Computed values

cubic Heusler Mn3Ge (Fm-3m) by revTPSS (remark: doubtful: it includes the strain energy of another functional's geometry) => ΔE_f -0.23 eV/atom
K2Be2AsSb (P-6m2) by DFT (PBEsol) => hole effective mass (harmonic mean over directions) 0.307 m_e, modulus of rigidity (Hill average) 27.14 GPa, Young's modulus (Voigt–Reuss–Hill average) 65.39 GPa, second-order elastic constant C11 108.2 GPa, second-order elastic constant C12 28.55 GPa